First-principles data

At the MACE-MPA-0 (machine-learned potential) level, InPbBi [Pnma, #62] shows a volume per atom of 31 Å^3/atom. At the PET-MAD-S 1.6 (machine-learned potential) level, ordered Ta0.125Nb0.875 [Immm, #71] shows a shear modulus (VRH average) of 13.80 GPa, a Hill Young's modulus E_H of 39.73 GPa, a Voigt-Reuss-Hill Poisson ratio ν_VRH of 0.439, a longitudinal wave speed c_L in a polycrystal of 3.674 km s⁻¹, an isotropic aggregate V_S of 1.208 km s⁻¹ and a Debye temperature from elastic wave velocities of 155.4 K. At the mBEEF level, Ag3POS3 [Cm, #8] (remark: doubtful: it includes the strain energy of another functional's geometry) shows a ΔE_f of -0.5 eV atom⁻¹. At the GGA-PBEsol level, Mg3CdTi4N8 [P1, #1] shows a ΔE_f of -1.2 eV atom⁻¹. At the GGA-PBEsol level, BeCd2Se2Te [P3m1] shows an elastic stiffness constant C13 of 36.85 GPa, an elastic stiffness constant C33 of 103.5 GPa, an elastic stiffness constant C44 of 16.98 GPa, a Voigt-Reuss-Hill Poisson ratio ν_VRH of 0.334, a longitudinal wave speed c_L in a polycrystal of 3.821 km s⁻¹ and an isotropic aggregate V_S of 1.907 km s⁻¹. According to GGA-PBEsol, Mn3FePdNi3 [P4mm, #99] has an a-axis lattice constant of 2.741 Å, a c of 12.99 Å, a volumetric mass density of 8.566 g/cc and a mean NN distance of 2.504 Å. According to PET-OMat-S (machine-learned potential), HfZr2Ni4Ge4 [Immm, #71] (-1% uniaxial strain along [100]) has a volume per atom of 15 Å^3/atom. At the PBEsol+DMFT level, Ta3VMn4Co8 [Pm-3m] (+1% biaxial strain in the (111) plane) shows a largest long-lived d-shell local moment in the paramagnetic state of 3.440 Bohr magnetons and a largest unscreened (instantaneous) d-shell local moment of 3.619 Bohr magnetons. According to GGA-PBEsol, Ge6TeSe3S2 [P1, #1] (-2% biaxial strain in the (001) plane) has an elastic strain energy of 7.284 meV atom⁻¹ and a mean biaxial stress (tension positive) of -2.646 GPa. According to r²SCAN, LaCeCu2Ge2 [P-6m2] (on the lattice of LaCeCu2Si2) has a net magnetization of 0.2 Bohr magnetons per atom. At the PET-OMat-S (machine-learned potential) level, TiCoNi2Al4 [P4/mmm] shows a bulk modulus B of 142 GPa. According to PET-OMat-S (machine-learned potential), PbSi5Ge6 [P3m1, #156] has a lowest ω_opt(Γ) (< 0 if imaginary) of 29.04 cm^-1.